compound & space group & case & functional & result \\
\hline
TcNbN & P4/nmm, no. 129 & - & PBEsol & logarithmic mean energy of the phonons that couple 23.7 meV; London penetration depth without defects 46 nm; coherence length without defects 119 nm; spread of the superconducting gap over the Fermi surface 92 %; product of λ and the phonons' mean square energy 538 meV² \\
calcium hafnium oxide & R-3, no. 148 & temperature: 300, mass of: Ca, mass: 300.0 & Boltzmann equation in r²SCAN, with Ca's mass set to 300 & share of the lattice thermal conductivity that is tunnelling between modes at 300 K by the Boltzmann equation in r2SCAN, with one element's mass changed 3.10 %; share of the heat-carrying phonons' scattering that is by four-phonon collisions at 300 K by the Boltzmann equation in r2SCAN, with one element's mass changed 4.9 %; free path beyond which half of the heat is carried at 300 K by the Boltzmann equation in r2SCAN, with one element's mass changed 105.3 nm; lattice thermal conductivity along a at 300 K by the Boltzmann equation in r2SCAN, with one element's mass changed 6.91 W/(m K); lattice thermal conductivity along b at 300 K by the Boltzmann equation in r2SCAN, with one element's mass changed 6.91 W/(m K); lattice thermal conductivity along c at 300 K by the Boltzmann equation in r2SCAN, with one element's mass changed 6.35 W/(m K) \\
V2H & P42/mnm & - & r²SCAN & density 5.93 g/cm³; energy above competing phases 66 meV/atom; cohesive energy 4.02 eV/atom; states at Fermi level 0.63 per eV per atom \\
sodium metaniobate & R3c, no. 161 & - & PBEsol & net moment 0.0 μB/atom \\